Simulation summary

At the r2SCAN level, Al$_2$Sc$_6$N [Fm-3m] shows a perceptual lightness L* of 74, a CIELAB a* of 6, a colour coordinate b* of -4 and a C* of 7.
According to HSE06, FeLaSrO$_4$ [I4mm] has a theoretical bandgap energy of 3.6 eV.
According to r2SCAN+rVV10, Rb₂KAg₃Bi₂ [R-3m] has a splitting of the top two valence bands of 0.02 eV.
According to r2SCAN+rVV10, Na2NpSbTe4 [P2/m] has a total magnetic moment per atom of 0.0 Bohr magnetons per atom.
According to r2SCAN, Sc2Cu3Si [P63/mmc] has an ε$_2$^inter(0.5 eV) of 61, an ε$_2$^inter(0.75 eV) of 68, an ε$_2$^inter(1 eV) of 36, an ε$_2$^inter(1.25 eV) of 25, an ε$_2$^inter(1.5 eV) of 20 and an ε$_2$^inter(2 eV) of 21.
According to HSE06, SrMnSi [P4/nmm] has a theoretical smallest direct gap of 0.18 eV.
At the r2SCAN level, TiTaNb2 [F-43m] shows a size of the spin moment per titanium atom with spin-orbit interaction included of 0.67 Bohr magnetons, a size of the spin moment per tantalum atom with spin-orbit interaction included of 0.19 Bohr magnetons, a size of the spin moment per niobium atom with spin-orbit interaction included of 0.17 Bohr magnetons and a net μ$_{spin}$ (SOC) of 1.17 μB per formula unit.
According to r2SCAN+rVV10, YbTm$_2$Se$_4$ [Pnma] has a 5d-projected local density of states at the Fermi level per eV per thulium atom of 0.009, a 5d-projected local density of states at the Fermi level per eV per ytterbium atom of 0.007, a 4f-projected local density of states at the Fermi level per eV per ytterbium atom of 2.37 and a 4p-projected local density of states at the Fermi level per eV per selenium atom of 0.004.